Within PBEsol, the band of the Si-O stretch of O bonded to Hf and Si (mixed with the Hf-O stretch of O bonded to Hf and Si; one mode per cell) at the reacting site after the step Hf-O-H* + TiCl4 → Hf-O-TiCl3* + HCl (earlier: HfCl4 binds at O-H and loses Cl as HCl, then H2O replaces the grafted group's Cl with OH, releasing HCl (three times)) on α-cristobalite SiO2(101) surface with 4.9 single silanol groups per nm² (lateral cell size 1.6 nm²) (remark: not checked against measurements; the product may have lower forms) is found to have an IIR per cell (E ⊥ surface) of 250 km/mol.